Calculated properties

An O atom (bonded to 1 Ga and 3 Zn; 3.07 Å from the defect) at interstitial H (charge -1; as H on metal; nearest metals Zn at 1.7 Å, In at 2.0 Å, In at 2.8 Å, Zn at 3.1 Å and Ga at 3.4 Å) in amorphous multicomponent oxide with In, Ga and Zn cations in a mole ratio of 1:1:2 was studied in HSE06 on r2SCAN geometries (remark: such values missed their lab check; a learned potential made the glass; usually not the lowest form at this charge), where its ¹⁷O quadrupolar coupling constant C_Q equals 4.77 MHz.
Within DFT-r2SCAN, an O atom (bonded to 3 Ga; 2.91 Å from the defect) at an O vacancy (charge +2; the missing O was bonded to 2 Ga and 1 Zn; nearest metals Zn at 1.7 Å, Ga at 2.2 Å, Ga at 2.6 Å, Ga at 3.1 Å and Zn at 3.1 Å) in amorphous Ga-Zn-O with Ga:Zn = 2:1 (remark: such values missed their lab check; a learned potential made the glass; includes a lasting rearrangement of the glass; the sign means little, as η is near 1) is found to have a ¹⁷O quadrupolar coupling constant C_Q of 5.46 MHz and an asymmetry parameter of the nuclear quadrupole interaction of 0.93.
An O atom (bonded to 2 In and 1 Ga; 2.53 Å from the defect) at interstitial H (charge +1; as a hydroxyl; nearest metals Ga at 2.4 Å, Ga at 2.5 Å, In at 2.7 Å, Ga at 2.9 Å and Ga at 3.0 Å) in amorphous multicomponent oxide with In, Ga and Zn cations in a mole ratio of 2:3:1 was studied in DFT-r2SCAN (remark: such values missed their lab check; a learned potential made the glass), where its ¹⁷O quadrupolar coupling constant C_Q equals 4.36 MHz and its asymmetry parameter of the nuclear quadrupole interaction equals 0.17.
Within HSE06 on r2SCAN geometries, an O atom (bonded to 1 Ga and 2 Zn; 2.70 Å from the defect) at an O vacancy (charge +2; the missing O was bonded to 1 In and 2 Ga; nearest metals Ga at 2.0 Å, In at 2.6 Å, Zn at 2.8 Å, Ga at 2.8 Å and Ga at 3.2 Å) in a-InGaZnO₄ (low density, 5.24 g/cc) (remark: such values missed their lab check; a learned potential made the glass; includes a lasting rearrangement of the glass) is found to have a ¹⁷O quadrupolar coupling constant C_Q of 5.40 MHz.
An O atom (bonded to 3 Ga at 1.78 to 1.92 Å) in amorphous Ga-Zn-O with Ga:Zn = 5:1 (defect-free, quenched sample 5) was studied in r2SCAN with semicore states (remark: such values missed their lab check; a learned potential made the glass), where its ¹⁷O quadrupolar coupling constant C_Q equals 4.53 MHz.
Within DFT-r2SCAN, an O atom (bonded to 3 Ga; 3.46 Å from the defect) at interstitial H (charge -1; as H on metal; nearest metals Ga at 1.6 Å, Ga at 1.8 Å, Ga at 3.3 Å, Ga at 3.3 Å and Ga at 3.4 Å) in amorphous Ga2O3 (remark: such values missed their lab check; a learned potential made the glass; usually not the lowest form at this charge) is found to have a ¹⁷O quadrupolar coupling constant C_Q of 5.61 MHz and an asymmetry parameter of the nuclear quadrupole interaction of 0.07.
Within HSE06 on r2SCAN geometries, an O atom (bonded to 3 In; 2.43 Å from the defect) at an O vacancy with one H 2.6 Å away (charge -1; as H on metal; the missing O was bonded to 3 In; the metals nearest to the vacant site are In at 1.6 Å, In at 2.2 Å, In at 2.5 Å, In at 2.8 Å and Ga at 3.0 Å) in amorphous In-Ga oxide (In:Ga = 3:1) (remark: such values missed their lab check; a learned potential made the glass; it may ionize in a larger cell; metals trap two of the electrons, and in HSE06 such forms are almost never as stable as charge +1) is found to have a ¹⁷O quadrupolar coupling constant C_Q of 6.20 MHz.
An O atom (bonded to 4 In; to 3 In without the defect; 3.06 Å from the defect) at interstitial H (charge -1; as a hydroxyl; nearest metals In at 2.6 Å, In at 2.7 Å, In at 2.7 Å, In at 2.9 Å and In at 2.9 Å) in In₂O₃ in the amorphous state was studied in LAK on r2SCAN geometries (remark: such values missed their lab check; a learned potential made the glass; metals trap two of the electrons, and in HSE06 such forms are almost never as stable as charge +1; includes a lasting rearrangement of the glass), where its ¹⁷O quadrupolar coupling constant C_Q equals 1.27 MHz.
Within LAK on r2SCAN geometries, an O atom (bonded to 1 Ga and 2 Zn; 2.99 Å from the defect) at an O vacancy (charge 0; the missing O was bonded to 1 Ga and 3 Zn; nearest metals Ga at 1.6 Å, Zn at 1.6 Å, Zn at 2.1 Å, Zn at 2.4 Å and Ga at 3.4 Å) in amorphous multicomponent oxide with In, Ga and Zn cations in a mole ratio of 1:3:6 (remark: such values missed their lab check; a learned potential made the glass) is found to have a ¹⁷O quadrupolar coupling constant C_Q of 4.54 MHz.
An O atom (bonded to 3 In; 2.13 Å from the defect) at an O vacancy holding one H (charge -1; as H on metal; the missing O was bonded to 4 In; nearest metals In at 2.0 Å, In at 2.2 Å, In at 2.3 Å, In at 2.6 Å and Zn at 3.5 Å) in amorphous In-Zn oxide (In:Zn = 2:1) was studied in LAK on r2SCAN geometries (remark: such values missed their lab check; a learned potential made the glass; it may ionize in a larger cell; metals trap two of the electrons, and in HSE06 such forms are almost never as stable as charge +1), where its ¹⁷O quadrupolar coupling constant C_Q equals 4.16 MHz.
An O atom (bonded to 1 In, 2 Ga and 1 Zn; 2.80 Å from the defect) at an O vacancy holding one H (charge -1; as H on metal; the missing O was bonded to 2 Ga and 1 Zn; nearest metals Ga at 1.3 Å, Ga at 1.7 Å, Zn at 2.1 Å, Ga at 3.0 Å and Ga at 3.5 Å) in amorphous multicomponent oxide with In, Ga and Zn cations in a mole ratio of 1:4:1 was studied in HSE06 on r2SCAN geometries (remark: such values missed their lab check; a learned potential made the glass; metals trap two of the electrons, and in HSE06 such forms are almost never as stable as charge +1), where its ¹⁷O quadrupolar coupling constant C_Q equals -4.51 MHz.
An O atom (bonded to 1 Ga and 2 Zn; 3.03 Å from the defect) at interstitial H (charge -1; as H on metal; nearest metals Zn at 1.7 Å, Ga at 1.7 Å, Zn at 2.7 Å, Zn at 3.0 Å and Zn at 3.1 Å) in amorphous Ga-Zn-O with Ga:Zn = 1:2 was studied in DFT-r2SCAN (remark: such values missed their lab check; a learned potential made the glass; usually not the lowest form at this charge), where its ¹⁷O quadrupolar coupling constant C_Q equals 5.03 MHz and its asymmetry parameter of the nuclear quadrupole interaction equals 0.56.